Computed values

Compound; System; Theory; Remark; Average bond distance of surface fluorine coordinated by 1 cation [Å]; ⟨q_Bader⟩ for surface F coordinated by 1 cation [e]; Average metal–fluorine bond distance for surface F bonded to 2 cations [Å]; Average Bader charge on surface F atoms bonded to 2 cations [e]; Average metal–oxygen bond distance for surface O bonded to 3 cations [Å]; Average Bader charge on surface O atoms bonded to 3 cations [e]
a free-standing (011) film of 8 cation layers cut from monoclinic (P21/c) ZrO2; with 1 × (O replaced by 2 F) on each face per 38 Å² cell; r2SCAN+rVV10; not checked against measurements; 1.91; -0.70; 2.16; -0.76; 2.11; -1.31